First-principles data

1. TaNbSiGe (Pmm2, No. 25): PBEsol V/N 16.1 Å³/atom
2. InSn (P4/mmm), +2% uniaxial strain along [100], other dimensions held: HSE06 (remark: doubtful) energy difference ΔE with respect to the unstrained lattice 3.009 meV atom⁻¹
3. Mg$_{2}$Zn$_{2}$S$_{3}$Te (P3m1, No. 156), external pressure of 4 GPa: HSE06 V/N 22.2 Å³/atom
4. WNiPd$_{3}$ (Cm, No. 8): SevenNet-0 (machine-learned potential) G$_{Hill}$ 43.24 GPa, VRH Young's modulus 120.9 GPa, largest normal-mode wavenumber at the simulation cell's Brillouin-zone center 204.4 1/cm, E$_{mix}$ (ref. WPd$_{4}$ and WNi$_{4}$, both I4/m) 36.71 meV atom⁻¹, ν$_{H}$ 0.399, speed of sound (longitudinal, polycrystalline) 4.445 km/s
5. Pt$_{2}$Ni$_{2}$GeSi (P4mm, No. 99): PBEsol (remark: without LO-TO splitting) highest optical phonon frequency at Γ 434 1/cm
6. In$_{5}$AlAs$_{2}$Sb$_{4}$ (P3m1, No. 156), under biaxial strain of +2% in the (0001) plane: SCAN+rVV10 calculated bandgap 0.00 eV
7. ZnScZr2 (P4mm): r2SCAN V/N 21.1 Å³/atom
8. ScSbSe$_{3}$ (P2$_{1}$/m, No. 11): N12 reciprocal of the direction-averaged inverse hole effective mass 0.451 m₀